DFT results

When a ScZrSnC(11-20) slab (P6_3mc) (slab thickness = 5.0 Å) is calculated with GGA-PBEsol, the WF is 3.33 eV.

When KRb2TiCl6 (R-3) is calculated with r²SCAN, the theoretical Eg is 0.75 eV.

We ran r²SCAN on Mn3Al9Ga (Cc) (dopants on mutually distant sites) and found that its shortest Ga–Ga distance is 4.747 Å.

When neutral antisite Zn on the Cd sublattice (site 3 of 4) in Cd4Zn2Se5Te (P3m1) (36 atoms per supercell) is calculated with rev-vdW-DF2, the theoretical energy gap between occupied and unoccupied states is 0.018 eV.